DFT results

EuCl2 [Pnma], (100) surface, ending in Cl over Cl and 2 Eu, from the bulk band edges / r2SCAN+rVV10 / electron affinity 2.69 eV
BaFe4O7(10-10) surface [P63/m, No. 176], BaFe2O4 termination above Fe4O6, from the bulk band edges / HSE06 / electron affinity 2.88 eV
Cd3BeTe4(2 1 0) surface [P-43m, No. 215], half a layer of Cd termination above Te, Cd (out of CdBe) and Te, from the bulk band edges / HSE06 / electron affinity 3.22 eV
Ag3InAl2Se6(1 0 5) surface [I-4, No. 82], AlSe termination above Se, from the bulk band edges / r2SCAN+rVV10 / electron affinity 4.70 eV